According to hybrid DFT (HSE06), MoNiGa (Imma) has a N(E) within ~0.2 eV of EF of 0.359 states/eV per atom.

According to rev-vdW-DF2, Ti2Ru (P4/mmm) has a N(E) within ~0.2 eV of EF of 0.888 states/eV per atom.

At the SCAN level, Ti2GaSb3 (P-4m2) shows a N(E) within ~0.2 eV of EF of 0.451 states/eV per atom.

At the DFT (PBEsol) level, HfZrN (Pmn2_1) shows a N(E) within ~0.2 eV of EF of 0.465 states/eV per atom, a polycrystalline shear modulus in the Voigt-Reuss-Hill approximation of 94.36 GPa, a VRH Young's modulus of 243.2 GPa, an intraband plasma frequency ωp (isotropic average) of 3.917 eV, a product of resistivity and electron mean free path, averaged over directions of 14.52 10⁻¹⁶ Ω m² and an isotropic Poisson ratio (VRH) of 0.289.